According to rVV10, HfTiSnS6 [R3] has an atomic volume of 22 Å³/atom.